Calculated properties

Calculations on Ba₃Cr₂O₆ in R-3c, No. 167 with r2SCAN+U shifted to the HSE06 gap yield an ordinary index n_o at 589 nm (E ⊥ c) of 2.07 and a real part of the refractive index for E ∥ c at 589 nm of 2.18.
Calculations on C₇H₈BrCuNO in P-1, No. 2 with r2SCAN+rVV10 shifted to the HSE06 gap yield a refractive index at 589 nm in a direction 6° from the a axis of 1.67, an index of refraction at 19° to the b-axis for a wavelength of 589 nm of 1.90 and a n at 589 nm along the indicatrix axis 19° from the crystallographic c axis of 1.98.